PBE gives CsCl-type RuSi (Pm-3m) (remark: doubtful) a density of states within about 0.2 eV of the Fermi energy of 0.116 states/eV per atom.
r2SCAN gives the (001) surface of C49 TiSi2 (Cmcm) (3.6 Å film) an average nearest-neighbour interatomic distance of 2.435 Å, a film thickness measured between the outermost atomic centers of 2.022 Å and a shortest interatomic distance of 2.342 Å.